Q: What does r²SCAN+rVV10 give for the reaction Hf(NMe2)3* → Hf(NMe2)2* + NMe2* (further dissociation; following Hf(NMe2)4 → Hf(NMe2)3* + NMe2*; the grafted Hf is bonded to three Ge of the surface) on bare p(2×2) reconstruction of Ge(100), dimers buckled (surface cell area 1.28 nm²) (remark: not checked against measurements)?
A: The activation energy from an intermediate is 2.22 eV and the activation energy of the reverse reaction is 0.13 eV.

Q: What does r²SCAN+rVV10 give for the ligand transfer F* + Ga(CH3)3 → CH3* + GaF(CH3)2, which hands CH3 to a top Si atom (originally bonded to 3 O and 1 F) on α-cristobalite SiO2(101) at a surface fluorine density of 4.9 nm⁻² (surface unit cell of 1.63 nm²) (remark: this method missed its lab check on barriers)?
A: The ΔE‡ relative to the adsorbed state is 1.01 eV, the ΔETS (relative to the separated reactants) is 0.58 eV, the reverse barrier from the adsorbed products is 0.97 eV and the max_(i<j) (Ej − Ei) along the reaction path, including desorption is 1.01 eV.